Calculated properties

When BaSr3Ca4 (Immm) is calculated with DFT (r2SCAN), the maximum ρλ over the transport axes is 148 ×10⁻¹⁶ Ω m². When Sr2Pd3Ga4Sn (P-4m2) is calculated with DFT (r2SCAN), the maximum ρλ over the transport axes is 55.0 ×10⁻¹⁶ Ω m². We ran DFT (r2SCAN) on ZrOsP (P-62m) and found that its maximum ρλ over the transport axes is 34.0 ×10⁻¹⁶ Ω m². We ran DFT (r2SCAN) on Zr2Ti5Co2Pd (P4/mbm) and found that its maximum ρλ over the transport axes is 28.9 ×10⁻¹⁶ Ω m².